Task: estimate the CCSD(T) embedded in RPA+ result for platinum diffusing interstitially in 3C-SiC (q=+2) (remark: r2SCAN's value in the smaller cell, where this and the later corrections are taken, differs from the larger cell's by 0.27 eV; The region's orbitals weren't clearly set apart from the rest in both structures, so the two regions may not be alike; this method missed its lab check).
Answer: migration barrier (in all three dimensions) 2.00 eV